compound & symmetry & case & theory & Néel temperature in the mean-field approximation from a fit to the energies of magnetic configurations [K] \\
\hline
KMn$_2$SbSe & I4mm, No. 107 & transition: Néel & r²SCAN+rVV10 fit to orders, mean field & 1274 \\
trilithium hexafluoroferrate & R3, No. 146 & transition: Néel & r²SCAN+U fit to orders, mean field & 3 \\